DFT results

formula	symmetry	system	functional	remark	result
BaNd2Sc2O7	P42/mnm, tetragonal	-	HSE06 hybrid DFT	4f levels left out	calculated least direct gap 5.28 eV
Cd5I8	P2/m, monoclinic	-	r2SCAN+rVV10	-	shear modulus 7 GPa; Young's modulus 18 GPa
KNaSbAsF10	P1, triclinic	-	HSE06 hybrid DFT	-	calculated band gap 4.96 eV
ErScNi	Pmc21	-	r2SCAN meta-GGA	-	formation energy -0.32 eV/atom
TaNb8Te	P21/c, monoclinic	-	r2SCAN meta-GGA	-	density 8.64 g/cm³; energy above competing phases 52 meV/atom; cohesive energy 6.22 eV/atom; states at Fermi level 1.11 per eV per atom
Y2In4O9	P-3c1, trigonal	-	r2SCAN meta-GGA	-	net magnetic moment 0.00 μB/atom
Ba7Bi7O18	R-3, rhombohedral	-	r2SCAN+U	-	calculated band gap 1.19 eV
CsGaSi2As4	I-4m2, tetragonal	-	HSE06+D3	-	density 4.85 g/cm³; energy above competing phases 119 meV/atom
LiBiF6	R-3	(01-12) surface	r2SCAN+D3	-	semilocal ionisation energy 11.12 eV; semilocal electron affinity 7.40 eV
KCu15Zn8Sn8S32	P-4, tetragonal	-	r2SCANh	-	volume 20.3 Å³/atom
BaV2WO6	Amm2, orthorhombic	-	G₀W₀@r2SCAN (with r2SCAN's spin-orbit coupling added)	-	calculated least direct gap by G0W0 with spin-orbit coupling 1.47 eV; calculated excess of the least direct gap over the band gap by G0W0 with spin-orbit coupling 0.00 eV
WTeS	Pnnm, orthorhombic	-	r2SCAN+rVV10	-	density 8.71 g/cm³; energy above competing phases 31 meV/atom; cohesive energy 5.12 eV/atom
NaHf2Ta2Al13Si	P4/nmm	-	r2SCAN meta-GGA	-	bulk modulus 99 GPa
PbPa2O6 (010)	Immm, orthorhombic	-	r2SCAN meta-GGA	-	ionization energy 5.27 eV
RuPdAl2	Pmma	-	r2SCAN meta-GGA	-	formation energy -0.87 eV/atom
Li2Zn3SnS6	P-421m	(102) surface	r2SCAN meta-GGA	-	surface energy 0.51 J/m2
CsRbSn2P2	P3m1, trigonal	-	r2SCAN meta-GGA	-	bulk modulus 30 GPa
AlNbReO6 (101)	Cmmm, orthorhombic	-	r2SCAN meta-GGA	-	surface energy 1.48 J/m2
Sr15Ti16N32	P4mm, tetragonal	-	r2SCAN meta-GGA	the magnetic order is undecided	largest atomic moment 0.06 μB; magnetisation 0.01 T; size of the spin polarisation at Fermi level 15 %
BaGd7Sc8O15F	Cm, monoclinic	-	r2SCAN meta-GGA	the magnetic order is undecided	net magnetic moment 0.22 μB/atom
LiLa2VO6	R-3, rhombohedral	-	HSE06 hybrid DFT	-	net magnetic moment 0.00 μB/atom
Sc5Ru4Ga	Cmmm, orthorhombic	-	r2SCAN meta-GGA	-	volume 16.7 Å³/atom
ZnIn(PO4)(SO4)	I-4m2, tetragonal	-	r2SCAN meta-GGA	-	bulk modulus 136 GPa
LiAlS2	R-3m, rhombohedral	-	HSE06 hybrid DFT	-	calculated band gap 3.49 eV
CuZn2GaTe4	Pmn21, orthorhombic	-	r2SCAN meta-GGA	-	calculated band gap 1.20 eV
Ni2SnSb	P-6m2, hexagonal	-	r2SCAN+rVV10	-	volume 16.8 Å³/atom
Ni4Nb2O9	Pbcn, orthorhombic	neutral nickel vacancy (VNi), under nickel-rich conditions	r2SCAN+U	-	formation energy 3.87 eV
TiRh3Ga2	P-3m1	(0001) surface	RPBE	-	adsorption energy of CO by RPBE -0.90 eV
AgCu3I4	P-43m	-	r2SCAN meta-GGA	-	net magnetic moment 0.00 μB/atom
Sr3AcO3N	Immm, orthorhombic	-	PBE0	-	formation energy -2.34 eV/atom
AlSi2C2N	Cmc21, orthorhombic	-	HSE06 hybrid DFT	-	calculated band gap 4.05 eV
Rh2Ge3Te2Se	P-1, triclinic	-	r2SCAN+rVV10	-	formation energy -0.35 eV/atom